Simulation summary

CoCu2 in I4/mmm by DFT (r2SCAN) -> DOS near E_F (about ±0.4 eV) 0.664 states/eV per atom, electron spin polarization in an energy window around E_F -58.33 %, highest spin magnetic moment among all atomic sites 1.894 Bohr magnetons
monoclinic Mo3Al8 in C2/m, No. 12 by DFT-LDA (remark: doubtful: the average over energy may be far from the value at the Fermi level itself, and can even change the other way) -> DOS near E_F (about ±0.4 eV) 0.202 states/eV per atom
tetragonal PtCoNi2Si2 in P4mm, No. 99 by DFT (PBEsol) -> DOS near E_F (about ±0.4 eV) 0.661 states/eV per atom, modulus of rigidity (Hill average) 69.95 GPa, Hill Young's modulus E_H 190.5 GPa, single-crystal elastic constant C11 275.3 GPa, single-crystal elastic constant C12 211.9 GPa, single-crystal elastic constant C13 176.3 GPa
Nb2Mo3N5 in P-6m2, C substituting for N (site 3 of 3), 1 in 20 by DFT (r2SCAN) -> DOS near E_F (about ±0.4 eV) 0.419 states/eV per atom
hexagonal SrGaSi in P-6m2, No. 187, Ni incorporated on the Ga sublattice, 1/8 substitution by DFT (r2SCAN) -> DOS near E_F (about ±0.4 eV) 0.343 states/eV per atom
Ta4TiC5 in R-3m, P substituting for C (site 2 of 3), 1 in 20 by DFT (r2SCAN) -> DOS near E_F (about ±0.4 eV) 0.287 states/eV per atom
hexagonal Sc2Ni3Si in P6_3/mmc, No. 194 by DFT (r2SCAN) -> DOS near E_F (about ±0.4 eV) 0.555 states/eV per atom
IrPd3Al4 in R3, neutral Ir vacancy, 32-atom cell by DFT (PBEsol) -> DOS near E_F (about ±0.4 eV) 0.370 states/eV per atom
monoclinic Cu2HgSnSe3Te in Cm, No. 8 by r²SCAN+SOC -> DOS near E_F (about ±0.4 eV) 0.118 states/eV per atom
triclinic HfZrNb2N4 in P-1, No. 2, S incorporated on the N sublattice (next to 1 Hf, 3 Nb and 2 Zr), 1/16 substitution by HSE03 -> DOS near E_F (about ±0.4 eV) 0.202 states/eV per atom
monoclinic LaPdIn4 in P2_1/m, No. 11, Cd incorporated on the In sublattice (6-fold site), 1/16 substitution by DFT (r2SCAN) -> DOS near E_F (about ±0.4 eV) 0.340 states/eV per atom
Ga in Cmcm, (110) surface, 13.1 Å film by DFT (PBEsol) -> DOS near E_F (about ±0.4 eV) 0.363 states/eV per atom
hexagonal ZrNb2N3 in P-6m2, No. 187, neutral N-site vacancy (site 2 of 3), 48-atom supercell by v2-sregTM -> DOS near E_F (about ±0.4 eV) 0.370 states/eV per atom
hexagonal CaCuBi in P6_3mc, No. 186, Te incorporated on the Bi sublattice, 1/8 substitution by DFT (PBEsol) -> DOS near E_F (about ±0.4 eV) 0.281 states/eV per atom
monoclinic Ca4MgSn3 in C2/c, No. 15, neutral N at an interstitial site, 32-atom supercell by DFT (PBEsol) -> DOS near E_F (about ±0.4 eV) 0.567 states/eV per atom
mitrofanovite Pt3Te4 in R-3m, No. 166 by AM05 -> DOS near E_F (about ±0.4 eV) 0.343 states/eV per atom
tetragonal Ti3Mo2Ni in P4/mmm, No. 123, Cr incorporated on the Mo sublattice, 1/8 substitution by DFT (PBEsol) -> DOS near E_F (about ±0.4 eV) 1.086 states/eV per atom, electron spin polarization in an energy window around E_F -2.72 %, total magnetic moment per cell 0.904 Bohr magnetons, highest spin magnetic moment among all atomic sites 0.872 Bohr magnetons
hexagonal Nb4AlC3 in P6_3/mmc, No. 194 by MS-PBEl -> DOS near E_F (about ±0.4 eV) 0.305 states/eV per atom
hexagonal SrHf3As4 in P6_3/mmc, No. 194 by DFT (r2SCAN) -> DOS near E_F (about ±0.4 eV) 0.330 states/eV per atom
rhombohedral tungsten diboride (WB2) in R-3m, No. 166, Ti incorporated on the W sublattice, x_Ti = 25% by DFT (r2SCAN) -> DOS near E_F (about ±0.4 eV) 0.249 states/eV per atom
Zr5TiN6 in P-3m1, neutral N interstitial, 36-atom cell by DFT (PBEsol) -> DOS near E_F (about ±0.4 eV) 0.315 states/eV per atom
Bi3AsSe2 in C2/c by hybrid DFT (HSE06) -> DOS near E_F (about ±0.4 eV) 0.459 states/eV per atom
tetragonal YPt6Ga in P4/mmm, No. 123, neutral Pt-site vacancy (next to 8 Pt and 4 Y), 32-atom supercell by DFT (PBEsol) -> DOS near E_F (about ±0.4 eV) 0.596 states/eV per atom
tetragonal CaFeNiSi2 in I-4m2, No. 119, neutral Si antisite on the Fe site, 45-atom supercell by DFT (r2SCAN) -> DOS near E_F (about ±0.4 eV) 0.491 states/eV per atom